Simulation summary

We ran r2SCAN meta-GGA on HfRhAu₂ in Pmmn, No. 59 and found that its unscreened plasma energy of free electrons is 4.07 eV, its least unscreened plasma energy over polarisations is 3.21 eV, its lowest plasmon is 12.12 eV, its sunlight absorbed by an opaque piece is 47 %, its daylight through a 10 nm film is 24 % and its width of hyperbolic range is 0.00 eV.
We ran r²SCAN+U on FeRhNbO₆ in P4₂nm, No. 102 and found that its electrons per atom (filled shells, Fe 3d) is 5.6, its band centre from the valence band top (filled shells, Fe 3d) is -6.47 eV, its electrons per atom (filled shells, Rh 4d) is 6.9, its band centre from the valence band top (filled shells, Rh 4d) is -3.37 eV, its electrons per atom (filled shells, Nb 4d) is 2.5 and its band centre from the valence band top (filled shells, Nb 4d) is -4.85 eV.
We ran r²SCAN+U on ZnCo₂SbO₆ in P1, No. 1 and found that its field gradient Vzz (Zn) is 3.91 ×10²¹ V/m², its field gradient's asymmetry (Zn) is 0.06, its quadrupole coupling size (Zn) is 11.5 MHz, its highest NQR line (Zn) is 3.45 MHz, its field gradient Vzz (Sb) is 5.49 ×10²¹ V/m² and its field gradient's asymmetry (Sb) is 0.32.
We ran r²SCAN+rVV10 on Ba₄GeP₄ in P4₂/nmc, No. 137 and found that its electron mass (in the ab plane) is 0.54 m_e and its electron mass (along c) is 0.81 m_e.
When Sc2Pd3Ga5 in Cmc21 is calculated with r2SCAN meta-GGA, the mean Bader basin volume (Sc) is 11.7 Å³, the mean Bader basin volume (Pd) is 21.2 Å³ and the mean Bader basin volume (Ga) is 16.1 Å³.
We ran r²SCAN+U on CoCr(PO₄)₂ in P2₁/m, No. 11 and found that its volume is 10.9 Å³ per atom.
We ran r2SCAN meta-GGA on Fr₂BaNb₂O₇ in C2/m, No. 12 and found that its hole mass (along a) is 2.1 m_e and its hole mass (along b) is 2.2 m_e.
When HfZr₂C₂ in Immm, No. 71 is calculated with r2SCAN meta-GGA, the formation energy is -0.83 eV per atom.
When Ta₅Mn in C2/m, No. 12 is calculated with r2SCAN meta-GGA, the colour CIELAB (L*) is 80, the colour CIELAB (a*) is 0.00, the colour CIELAB (b*) is 1 and the colour CIELAB (C*) is 1.
When Pr₅Bi₃ in P6₃/mcm, No. 193 is calculated with r²SCAN+rVV10, the permittivity at 633 nm (ε1) is 4.7 and the permittivity at 633 nm (ε2) is 12.
We ran r²SCAN+U shifted to the HSE06 gap on MnSc₆O₁₂ in R3̄, No. 148 and found that its calculated onset above band gap is 0.07 eV, its onset of direct absorption at 10 per μm is 1.92 eV, its direct absorption at 589 nm is 21 per μm and its efficiency of an ideal solar cell 0.5 μm thick by direct absorption is 31.2 %.
We ran r2SCAN meta-GGA on Cr₃As in Pm3̄n, No. 223 and found that its formation energy is 0.07 eV per atom.
We ran r²SCAN+U on Sr₃CeFe₂O₉ in P3̄m1, No. 164 and found that its resistivity times mean free path along worst axis is 113 ×10⁻¹⁶ Ω m² and its spin polarisation of current is 100 %.
When Na₂CdPtO₄ in P2/m, No. 10 is calculated with r2SCAN meta-GGA, the hole mass (along b) is 0.81 m_e and the hole mass (along c) is 1.4 m_e.
We ran r2SCAN meta-GGA on La₈Ge₅S in I4̄, No. 82 and found that its volume is 28.8 Å³ per atom.
When V₃Ru₄Ge in Pmmm, No. 47 is calculated with r2SCAN meta-GGA, the resistivity times mean free path along worst axis is 25.5 ×10⁻¹⁶ Ω m² and the spin polarisation of current is 42 %.
We ran r²SCAN+U on ZnFe(PO₄)₂ in P2₁/m, No. 11 (remark: metallic, and in good metals electrons carry most of the heat) and found that its bulk over shear modulus is 1.48, its longitudinal sound speed is 5.16 km/s, its transverse sound speed is 3.07 km/s, its mean sound speed is 3.40 km/s, its Debye temperature is 450 K and its minimum lattice thermal conductivity is 1.2 W/(m K).
We ran r2SCAN meta-GGA on the 237Np Mössbauer spectrum of Na4NpO5 in I4/m and found that its isomer shift against NpAl2 (Np) is -58 mm/s.
We ran r2SCAN meta-GGA on Y₄Cu₂S in C2/m, No. 12 and found that its shear modulus is 29.5 GPa, its Young's modulus is 77.5 GPa, its Poisson ratio is 0.31, its density is 5.15 g/cm³, its hydrostatic bulk modulus is 68.8 GPa and its universal anisotropy index is 0.48.
We ran r²SCAN+rVV10 on KSnAs in P6₃mc, No. 186 and found that its electron density of states mass is 0.12 m_e, its effective density of conduction states at 300 K is 1e+18 per cm³, its distance to the next conduction band is 0.57 eV, its hole mass is 0.41 m_e, its hole density of states mass is 1.2 m_e and its effective density of valence states at 300 K is 3.5e+19 per cm³.
We ran r2SCAN meta-GGA on Sc2ZrRu in Imm2 and found that its unscreened plasma energy of free electrons is 3.51 eV, its least unscreened plasma energy over polarisations is 3.25 eV, its lowest plasmon is 8.99 eV, its sunlight absorbed by an opaque piece is 45 %, its daylight through a 10 nm film is 23 % and its width of hyperbolic range is 0.00 eV.
When Bi2InS4 in Pbam is calculated with r2SCAN meta-GGA, the interband ε2 (0.5 eV) is 16, the interband ε2 (0.75 eV) is 6.1, the interband ε2 (1 eV) is 3.5, the interband ε2 (1.25 eV) is 3.9, the interband ε2 (1.5 eV) is 3.4 and the interband ε2 (2 eV) is 2.0.
When Ca₂Ni₃ZnSi₄ in P4̄m2, No. 115 is calculated with r2SCAN meta-GGA, the width of hyperbolic range is 0.00 eV and the mean interband ε2 from 800 to 2500 nm is 30.
We ran HSE06 hybrid DFT on GaPSe4 in P222 and found that its calculated least direct gap is 2.57 eV and its calculated band gap with spin-orbit coupling is 2.52 eV.